formula & space group & case & method & remark & result \\
\hline
baddeleyite-type hafnium dioxide & - & phosphorus on the hafnium site (P$_\text{Hf}$), charge -1, atom: P with 3 O at 1.65 to 1.70 Å, part of the defect & PBEsol ΔSCF on r²SCAN geometries & such values missed their lab check, which had only other elements & P 2p core-level binding energy shift relative to substitutional P on the Hf site in charge state +1 -2.47 eV \\
Mo & Im-3m & free-standing 1.78 nm thick (110) film, 8 atomic layers, 300 K, current along [1-1-1], by projection on atomic spheres & r2SCAN meta-GGA & - & proportion of the total ballistic conductance G$_{bal}$ in atomic plane 1, counting from the top 18.8 %; proportion of the total ballistic conductance G$_{bal}$ in atomic plane 2, counting from the top 10.0 %; proportion of the total ballistic conductance G$_{bal}$ in atomic plane 3, counting from the top 10.7 %; proportion of the total ballistic conductance G$_{bal}$ in atomic plane 4, counting from the top 10.5 % \\
a-InGaZnO$_{4}$ & - & O atom (neighbours Zn at 1.89 Å (which has 4 O), Ga at 1.92 Å (4 O), Ga at 2.09 Å (6 O), In at 2.18 Å (6 O)), defect-free quenched configuration #6, spectral broadening 1 eV, measured ZnO peak used as the energy calibration standard & r²SCAN with a full core hole & not checked against measurements; a learned potential made the glass & O K-edge absorption cross section at the 1st of 4 peaks 1.57 Mb; O K-edge XAS peak cross-section (peak 2 of 4) 0.86 Mb; O K-edge NEXAFS cross section at the 3rd of 4 maxima 0.58 Mb; maximum cross-section of the 4th of 4 peaks in the O K-edge absorption spectrum 0.42 Mb \\
tetragonal vanadium trialuminide & I4/mmm & random distribution of vanadium vacancies, DO22 structure, 6.2 defects/100 lattice sites = 25% of V positions & r²SCAN on PBEsol geometries & - & approx. Al share of PDOS(E$_{F}$) 20 %; approx. V share of PDOS(E$_{F}$) 80 % \\
bare anatase TiO2(101) & - & ordered monolayer of the phosphonic acid C4H11O3P (R-PO(OH)2 → RPO3H* + H*, R = butyl, H* on a surface anion), 3.45 molecules per nm², 2 per cell & BEEF-vdW on rev-vdW-DF2 geometries & this kind of calculation missed its lab check; such changes were mostly too negative & work function change upon coating (vacuum level shift, no band bending) -1.35 eV \\
complexation of aqueous [TaO(C$_{2}$H$_{4}$NO$_{2}$)(OH)$_{2}$(H$_{2}$O)] by C$_{2}$H$_{5}$NO$_{2}$ to form [TaO(C$_{2}$H$_{4}$NO$_{2}$)$_{2}$(OH)(H$_{2}$O)] with loss of H$_{2}$O & - & ligand, in any protonation state: glycinate & PBE0-D3(BJ)/SMD//B3LYP-D4 with no outer waters & not checked against measurements, and ωB97M-V/SMD's mean absolute error on binding constants is 8.1 log units & common logarithm of the reaction equilibrium constant at 25 °C 1.7 \\
the reaction TiHI3* → TiI3* + H* on Al-terminated Al3Ti(110) & - & - & harmonic transition-state theory on RPBE//rev-vdW-DF2 & the saddle has no imaginary mode on a rigid slab & log10(k$_{f}$/s⁻¹) at 200 °C 7.1; log10(k$_{f}$/s⁻¹) at 300 °C 8.1; log10(k$_{f}$/s⁻¹) at 400 °C 8.9; log10 of the reverse rate constant in s⁻¹ at 300 °C, per site at unit coverages 10.2 \\
free pair of neutral manganese and palladium atoms & - & energies in the center-of-mass system, classical scattering by the repulsive branch of the lowest state identified & scalar-relativistic CCSD(T) & not checked against measurements; less sure, as one determinant describes the pair poorly & σ$_{m}$ at 100 eV 3.86 Å²; σ$_{m}$ at 300 eV 2.44 Å²; σ$_{m}$ at 1000 eV 1.38 Å²; σ$_{m}$ at 3000 eV 0.736 Å² \\
orthorhombic titanium monosilicide & Pnma & one F atom captured by the Si monovacancy, F in 3-fold Ti coordination & r2SCAN meta-GGA & rough, from a coarse k-mesh & Ω$_{rel}$ -0.5 Å^3 \\
α-cristobalite SiO2(101) with 4.9 single silanols per nm² & - & reaction O-SiHCl2* + NH2 → O-SiCl2* + NH3 (hydrogen abstraction by a radical; following O-H* + SiHCl3 → O-SiHCl2* + HCl; the grafted Si is bonded to one O of the surface), 1.63 nm² cell & HSE06-D3(BJ)//r²SCAN+rVV10 & - & calculated E$_{gap}$ (thin slab, incl. surface states, before reaction) 7.79 eV; slab HOMO energy vs. vacuum before reaction -9.00 eV; pre-reaction slab LUMO (vs. vacuum) -1.21 eV; calculated band gap of the thin slab at the transition state (surface states included) 3.65 eV; calculated HOMO–LUMO gap of the thin slab after reaction (including surface states, any gaseous by-product removed) 3.08 eV; E$_{HOMO}$ (slab, vs. vacuum, after reaction, any gas product removed) -6.77 eV \\
wurtzite AlN co-doped with Be on 8.33% of cation sites and O on 8.33% of anion sites & - & zero stress, single Al$_{44}$Be$_{4}$N$_{44}$O$_{4}$ SQS, lowest-energy unconstrained switching path found, 48 f.u. reversed & DFT-LDA & not checked against measurements & ferroelectric switching barrier 83.3 meV per formula unit \\
monoclinic gallia & - & phosphorus on the oxygen site (P$_\text{O}$), charge +2, spin 1/2, on the O site with 3 Ga at a mean 1.91 Å, about C1 symmetry, nucleus: P with 1 O at 1.64 Å and 2 Ga at 2.24 to 2.38 Å, part of the defect and with the most spin & HSE06 hybrid DFT & this charge is never the stable one; the isotropic part lacks core polarization & ³¹P A-tensor principal component of least magnitude -61.2 MHz; median-magnitude eigenvalue of A(³¹P) -74.9 MHz; ³¹P principal hyperfine coupling constant (largest in magnitude) 666 MHz \\